DFT results

HSE06-D3(BJ)//r²SCAN+rVV10 gives the etch step (*Ge)2Si(OH)2 + H2O(g) → (*Ge)Si(OH)3 + *GeH (H2O breaking the Si-Ge back bond; once the site has reacted with 1 H2O) on Si0.5Ge0.5(100)-(2×1), with one H on each dimer atom (at the Si that starts bonded to O at 1.64, O at 1.65, Ge at 2.38 and Ge at 2.39 Å, whose 2.38 Å bond breaks, 1.22 nm² cell) (remark: r2SCAN+rVV10 missed its lab check on barriers; one random arrangement of the alloy) a reaction barrier measured from the adsorbed initial state of 1.15 eV, a transition-state energy relative to the separated reactants of 0.69 eV and a backward barrier of 1.30 eV.
HSE06-D3(BJ)//r²SCAN+rVV10 gives the reaction benzaldehyde → benzaldehyde* (bound by its C and its O) on a-HfO₂ (6.7 OH/nm²) (1.19 nm² cell) (remark: r2SCAN+rVV10 missed its lab check on barriers; one patch of a glass that a learned potential made) an energy barrier with respect to the adsorbed state of 0.59 eV and a transition-state energy relative to the separated reactants of -0.87 eV.
RPBE//r²SCAN+rVV10 gives the reaction SnH4(g) + H* → SnH3* + H2(g) (exchange with a surface group; the two bonds swap partners) at a surface Ge atom on H-covered Ge(111) (1.25 nm² cell) (remark: not checked against measurements) an activation energy with respect to the adsorbed reactant of 1.60 eV, a transition-state energy relative to the separated reactants of 1.71 eV and an overall activation energy, largest rise from any state to a later one, with desorption included of 1.71 eV.
RPBE//r²SCAN+rVV10 gives the etch step (*N)2(*NH)SiF + HF(g) + HF(g) → (*N)2SiF2···*NH2 + HF(g) (HF adding across the Si-N back bond (to *NH), with a second HF as the proton's relay) on β-Si₃N₄(0001) with OH and NH coverages of 6.0 and 6.0 nm⁻² (1.50 nm² cell) (remark: r2SCAN+rVV10 missed its lab check on barriers; a higher saddle may lie on the way; the surface is metastable, as it has a lower form) a reaction barrier measured from the adsorbed initial state of 1.00 eV, a transition-state energy relative to the separated reactants of 0.49 eV, an activation energy Ea of the reverse reaction from an intermediate of 0.20 eV and an overall activation energy (maximum energy rise from any state to any later state, desorption included) of 1.32 eV.
RPBE//r²SCAN+rVV10 predicts that the reaction MoO2Cl* → MoO2* + Cl* (further dissociation; following MoO2Cl2 → MoO2Cl* + Cl*; the grafted Mo is bonded to three Pt of the surface) on Pt(111) clean surface (1.07 nm² cell) (remark: not checked against measurements; its electronic state is in doubt) has an activation energy of 0.71 eV and a reverse activation barrier Ea(rev) of 0.04 eV.
RPBE//r²SCAN+rVV10 gives the reaction H* + H* → H2(g) (recombinative desorption) at neighbouring atoms of two dimers in one row (Si-H and Si-H) on H-covered Si(001)-2×1, calculated in a cell of four dimers (1.18 nm² cell) (remark: r2SCAN+rVV10 missed its lab check on barriers) an activation energy of 2.13 eV, a reverse barrier from the adsorbed products of 0.02 eV and an overall activation energy, largest rise from any state to a later one, with desorption included of 2.13 eV.
RPBE//r²SCAN+rVV10 gives the reaction H* + H* → H2(g) (recombinative desorption) at two neighbouring top atoms (Ga-H and Ga-H) on H-covered GaN(0001), strained by +3.0% in its plane (H on three top atoms in four, 1.11 nm² cell) (remark: r2SCAN+rVV10 missed its lab check on barriers) an activation energy of 2.23 eV and a reverse barrier from the adsorbed products of 0.26 eV.
rev-vdW-DF2//r²SCAN+rVV10 predicts that the reaction O-SiH2(NEt2)* + NH2 → O-SiH2(NEtCHMe)* + NH3 (hydrogen abstraction by a radical; following O-H* + SiH2(NEt2)2 → O-SiH2(NEt2)* + HNEt2; the grafted Si is bonded to one O of the surface) on α-cristobalite SiO₂(101) surface with 4.9 single silanol groups/nm² (1.63 nm² cell) (remark: not checked against measurements; depends by tenths of an eV on whether the radical is hydrogen-bonded; depends on whether the radical takes a hydrogen bond) has a ΔE‡ relative to the adsorbed reactants of -0.03 eV, a transition-state energy relative to the separated reactants of -0.22 eV, a reverse barrier from the adsorbed products of 0.69 eV and an overall activation energy (maximum energy increase from any state to any later state, including desorption) of 0.16 eV.
optB88-vdW//r²SCAN+rVV10 gives the reaction hexyne → C6H10* (in which its C bonds to the surface's N; hexyne = 3-hexyne) on clean TiN(100) (1.16 nm² cell) (remark: r2SCAN+rVV10 missed its lab check on barriers) an energy barrier with respect to the adsorbed state of 0.91 eV and a transition-state energy relative to the separated reactants of -0.04 eV.
RPBE//r²SCAN+rVV10 predicts that the etch step *IrCl3 + *Cl → IrCl4(g) (the Ir is an adatom, and takes Cl from the terrace) on Ir(111) with 5.9×10¹⁴ Cl/cm² on its terrace (1.02 nm² cell) (remark: not checked against measurements) has an activation energy of 0.60 eV and a reverse barrier from the adsorbed products of 0.02 eV.
rev-vdW-DF2//r²SCAN+rVV10 gives the reaction [CH2S]H* + RuO4 → [CH2S]ORuO2(OH)* at a full inhibitor layer of methanethiol (bound by MeSH → CH3S* + ½ H2; 6.1 per nm²) on bare Cu(111) (1.48 nm² cell) (remark: not checked against measurements; the adsorbed precursor is ionized, so this holds only at about one per cell) an energy barrier with respect to the adsorbed state of 1.06 eV.
optB88-vdW//r²SCAN+rVV10 gives the reaction O-H* + Mo(NtBu)2(NMe2)2 → O-Mo(NtBu)2(NMe2)* + HNMe2 (Mo(NtBu)2(NMe2)2 = bis(tert-butylimido)bis(dimethylamido)molybdenum) at a full inhibitor layer of acetylacetone (enol) (bound by Hacac + OH* → C5H7O2* + H2O; 3.6 per nm²), less one molecule per cell, on a-Al₂O₃ (7.2 OH/nm²) (1.11 nm² cell) (remark: not checked against measurements; a lower path may exist; crowded by its periodic images; one patch of a glass that a learned potential made; the slab has a lower form) an energy barrier with respect to the adsorbed state of 2.00 eV.
ωB97M-V//r²SCAN+rVV10 predicts that the ligand transfer F* + AlCl(CH3)2 → CH3* + AlFCl(CH3), which hands CH3 to a top Ga atom (originally bonded to 3 F and 2 O) on (010) surface of fluorinated β-Ga₂O₃, 11.6 F atoms/nm² (1.37 nm² cell) (remark: r2SCAN+rVV10 missed its lab check on barriers; a higher saddle may lie on the way; the saddle covers only a later part of the step; the saddle may be that of another motion; the surface is metastable, as it has a lower form) has a forward activation energy, relative to the initial state (IS) of 0.11 eV, a transition-state energy relative to the separated reactants of -2.49 eV and an overall energy barrier, desorption included (largest energy rise from any state to any later state) of 1.81 eV.
rev-vdW-DF2//r²SCAN+rVV10 gives the reaction PH3(g) + CH3* → PH2* + CH4(g) (exchange with a surface group; the molecule's H atom bonds to the surface group's C atom, and the rest of the molecule stays on the surface) at a surface Al atom on AlAs (110) surface, otherwise clean (a neighbouring As bears H, 1.36 nm² cell) (remark: not checked against measurements) an activation energy with respect to the adsorbed reactant of 1.06 eV, a transition-state energy relative to the separated reactants of 0.10 eV and a reverse barrier from the adsorbed products of 0.88 eV.
r²SCAN+rVV10 gives the reaction SiMe3(NMe2) → C5H14NSi* + H* (by C-H scission; SiMe3(NMe2) = (dimethylamino)trimethylsilane) on clean TiC(100) (1.21 nm² cell) (remark: this method missed its lab check on barriers) an energy barrier with respect to the adsorbed state of 1.07 eV and a transition-state energy relative to the separated reactants of -0.02 eV.
RPBE//r²SCAN+rVV10 predicts that the reaction Cl* + SiMe3* → SiMe3Cl (ligand's removal by a reducing agent's fragment; following SiMe3Cl → SiMe3* + Cl*; the grafted Si is bonded to one Al of the surface) on Al(111) clean surface (1.10 nm² cell) (remark: not checked against measurements) has an activation energy of 1.17 eV and a reverse barrier from the adsorbed products of 1.31 eV.
RPBE//r²SCAN+rVV10 gives the reaction PH3(g) → PH2* + H* (dissociative adsorption; PH2 goes to the Ga atom and H to the As atom) at a threefold atom at the trench's edge and the dimer atom that it bears (bare Ga and bare As) on adsorbate-free GaAs(001)-β2(2×4) (2.55 nm² cell) (remark: r2SCAN+rVV10 missed its lab check on barriers) an activation energy with respect to the adsorbed reactant of 1.11 eV, a transition-state energy relative to the separated reactants of 0.92 eV and a reverse activation barrier Ea(rev) of 1.05 eV.
rev-vdW-DF2 on r²SCAN+rVV10 geometries gives the reaction Si-O + NH3 → Si-NH2 + H-O of one molecule with one Si-O bond in Si₄₀O₇₀ model of amorphous SiOₓ with x = 1.75 (at one 1.63 Å bond picked as typical, with the attacked Si bonded to 3 O and 1 Si, and the leaving O to 2 Si at an angle of 147° to the bond) (remark: barely checked against measurements; the glass is a bond-switching model; other bonds change too; probably about 0.2 eV too low, to judge by coupled cluster on molecules; includes the molecule's move from another atom, where it may react more easily; the attacked bond doesn't fully break) an ETS − E(lowest state of the molecule beside the bond) of 1.86 eV.
rev-vdW-DF2//r²SCAN+rVV10 predicts that the reaction toluidine → C7H8N* + H* (by C-H scission; toluidine = p-toluidine) on bare W(110) (1.13 nm² cell) (remark: r2SCAN+rVV10 missed its lab check on barriers) has an energy barrier with respect to the adsorbed state of 0.63 eV and a transition-state energy relative to the separated reactants of -2.66 eV.
RPBE//r²SCAN+rVV10 gives the reaction H2 → H* + H* on clean Mo(110) surface (1.12 nm² cell) (remark: r2SCAN+rVV10 missed its lab check on barriers) an energy barrier with respect to the adsorbed state of 0.07 eV and a transition-state energy relative to the separated reactants of -0.14 eV.
rev-vdW-DF2//r²SCAN+rVV10 predicts that the reaction O-H* + Mo(C6H6)2 → O-Mo(C6H6)(C6H6·H)* on Cu₂O(100) with 5.6 bridging OH/nm² (model of native copper oxide) (1.43 nm² cell) (remark: r2SCAN+rVV10 missed its lab check on barriers; a lower path may exist) has an energy barrier with respect to the adsorbed state of 1.55 eV.
rev-vdW-DF2//r²SCAN+rVV10 gives the reaction AsH3(g) → AsH2* + H* (dissociative adsorption) at the two atoms of one dimer (bare Si and bare Si) on clean Si(001)-(2×1) with one subsurface Ga atom just below the reaction site (2.36 nm² cell) (remark: r2SCAN+rVV10 missed its lab check on barriers; the adsorbed state is at another site) an activation energy with respect to the adsorbed reactant of 0.58 eV.